Computed values

formula  case  method  remark  log10 of the backward rate constant in s⁻¹ (300 °C, per site at unit coverages)
reaction MoHCp(CO)3* → MoH(cyclo[CCHCHCHCH])(CO)3* + H* on Mo(110)  -  harmonic transition-state theory on r2SCAN+rVV10//rev-vdW-DF2  the same calculation in rev-vdW-DF2 missed its lab check on barriers; an adsorbate's ring lies on the surface, and has nearly left its metal; a much lower path may exist; it probably has a faster way to split  -4.2
decomposition of CH3CH2I* into CH2CH2I* and H* over Ru(0001) with MeCp preadsorbed at 1.9 × 10¹⁴ cm⁻²  periodic surface cell of 1.59 square nanometres  harmonic transition-state theory on RPBE//rev-vdW-DF2  an adsorbed state may be short-lived; the saddle is mainly another motion than the bond's breaking; further bonds break past the saddle  13.1